According to DFT-PBE, W2CdZnO8 in P2, no. 3 (remark: doubtful) has a hole conductivity effective mass (directional harmonic mean) of 1.391 mₑ.

According to DFT-PBEsol, Zr2GeSiO8 in I-4 (-3.6% uniaxial strain along [001], other dimensions held) (remark: doubtful) has a hole conductivity effective mass (directional harmonic mean) of 2.411 mₑ.